Computed values

Formula; Space group; Case; Theory; Result
Zn2Fe7O12; I41/amd; -; r2SCAN+U with independent particles and r2SCAN+U's gap, at long wavelengths; "zero-frequency birefringence at the independent-particle level 0.002; zero-frequency IPA refractive index n(0) 2.28"
orthorhombic VMnCuO4; Cmcm; element: Mn; r2SCAN+U+V (U and V by linear response); largest magnetic moment on any atom calculated with r2SCAN+U+V 4.28 μ_B
tetragonal AlZn3O4; I-42m; -; DFT (r2SCAN); "r2SCAN square-wire resistivity ρ (w = 8 nm, T = 300 K, any SOC correction included) 65.2 μΩ·cm; electron Drude lifetime τ_D at T = 300 K from r2SCAN, with spin–orbit correction if any 9.7 fs; phonon-limited resistivity at 77 K from the Ziman formula (r2SCAN, including any spin-orbit correction) 4.07 μΩ·cm; plasma frequency ω_p (r²SCAN, with any spin-orbit correction) 3.92 eV; relative increase in electron-phonon resistivity with temperature at 300 K in r²SCAN (spin-orbit correction included, if any) 0.407 % per K; ρ_max/ρ_min over directions (r2SCAN, SOC-corrected where applicable) 1.04"
ZrSnO3; R-3; -; r2SCAN+U+rVV10; "shear modulus G 24 GPa; Young's modulus E 60 GPa"